Simulation summary

| Formula | Symmetry | System | Functional | Ionization energy [eV] |
|---|---|---|---|---|
| WMoTe4 | #35 | two-dimensional structure, 2-layer slab | MS1 | 4.87 |
| InGa4As4Sb | #8 | (010) slab, 8.2 Å thin film | PBEsol | 4.85 |
| AgHg2BSe4 | #82 | (100) slab, 14.4 Å thin film | r2SCAN+D4 | 5.66 |
| HgZnSe2 | - | (100)-oriented film, film thickness ca. 11 Å, Miller–Bravais indices {10-10} in the hexagonal parent, S substitution at the outermost Se positions | PBEsol | 5.68 |
| CsMgI3 | #194 | (10-10) slab, 7.0 Å thin film | r2SCAN+D4 | 5.58 |
| AgCdAlTe3 | #8 | (010) slab, 6.6 Å thin film | r2SCAN | 5.43 |
| P4N6O | #58 | (010) slab, 3.4 Å thin film | r2SCAN+D3(BJ)-ATM | 6.09 |
| Bi2OS2 | #12 | two-dimensional structure, 1L nanosheet | TASK | 5.46 |
| GeS | - | two-dimensional structure | WC | 4.61 |
| ThNiPb | F-43m | (110) surface, 9.3 Å film | r2SCAN | 3.54 |
| K2CdSbH | #11 | (100) slab, 7.1 Å thin film | vdW-DF2 | 2.65 |
| P2WO8 | #164 | two-dimensional structure, 2-layer slab | HSE06 | 11.06 |